{"formula": "ZrAl", "sg": "Cmcm", "case": "off-center C on Al's site", "xc": "r²SCAN", "remark": "not checked against measurements", "ΔEf relative to the most stable C site (Zr-rich limit set by E_f = 0 for a native defect) [eV]": 1.56, "ΔEf relative to the most stable C site (Al-rich limit set by E_f = 0 for a native defect) [eV]": 2.90, "formation energy above that of the most favorable C site, for chemical potentials at the middle of their allowed range [eV]": 2.23}
{"formula": "SiO2 on Si(001) under 1.5% biaxial tension", "case": "O atom (bonded to 2 Si at 1.56 to 1.75 Å with an angle of 161°; 2.3 Å from the defect's centre; 4.9 Å into the amorphous SiO2 from the interface) at interstitial H (charge -1; 5.3 Å into the amorphous SiO2 from the interface) in a stack", "xc": "HSE06 ΔSCF", "remark": "atoms' shifts narrowly missed their lab check; one small model of the interface", "O 1s binding energy shift with respect to the same atom without the defect [eV]": -2.77}
{"formula": "PtAl", "sg": "P2_13, no. 198", "case": "free-standing 1.2 nm diameter [100] nanowire, 38 atoms per repeat, as Al19Pt19", "xc": "RPBE on rescaled r²SCAN geometries", "remark": "not checked against measurements", "per-atom excess energy E_exc vs. bulk (0 K) [eV/atom]": 0.465, "effective surface energy γ_eff at 0 K (excess energy per nominal area) [J m⁻²]": 1.50}
{"formula": "the reaction CH3C(CH)N* → CH3CCH* + N* on Co/Si-terminated CoSi(100)", "xc": "harmonic transition-state theory on RPBE//rev-vdW-DF2", "log₁₀ of the forward rate constant kf (s⁻¹) at 200 °C": -2.4, "log₁₀ of the forward rate constant kf (s⁻¹) at 300 °C": 0.4, "log₁₀ of the forward rate constant kf (s⁻¹) at 400 °C": 2.4, "log10 of the reverse reaction rate per site in s⁻¹ at unit coverages and 300 °C": 6.1}
{"formula": "OH overlayer on θ-CuAl2(001) with Al termination", "case": "1.46 nm² cell", "xc": "rev-vdW-DF2", "remark": "not checked against measurements; lies above a mixture of thinner and denser layers in rev-vdW-DF2", "E_f per adsorbate at 2.7 nm⁻² (average, referenced to H2O(g) and H2(g)) [eV]": -1.52}
{"formula": "the gas-phase ion-pair formation e⁻ + 4-CF3C6H4NH2 → C7H6F2N⁺ (SMILES Nc1ccc([C](F)F)cc1) + F⁻ + e⁻", "case": "parent molecule: 4-(trifluoromethyl)aniline", "xc": "PBE0-D3(BJ)//ωB97X-D3(BJ)", "remark": "not checked against measurements", "Eth (thermochemical, 0 K) [eV]": 7.68}
{"formula": "gaseous WCp", "case": "name: (cyclopentadienyl)tungsten", "xc": "B2GP-PLYP-D3(BJ)//ωB97X-D3(BJ)", "remark": "not checked against measurements; a ground state's spin is unsure; spin-contaminated", "anion vertical detachment energy [eV]": 0.69}
{"formula": "gas-phase dissociative ionization e⁻ + MoPhCl5 → MoPhCl4⁺ (rearranged) + Cl + 2 e⁻", "xc": "B2GP-PLYP-D3(BJ)//ωB97X-D3(BJ)", "remark": "not checked against measurements", "Eth (thermochemical, 0 K) [eV]": 9.26}